DFT results

monoclinic Ga2O3, sulfur substituting for oxygen (S_O), neutral defect on the three-coordinate oxygen site bonded to two octahedral gallium atoms; r²SCAN; off-centre shift of sulfur relative to the lattice site 0.42 angstrom
MgO (magnesium oxide), sulfur substituting for oxygen (S_O), charge-neutral; r²SCAN; off-centre shift of sulfur relative to the lattice site 0.00 angstrom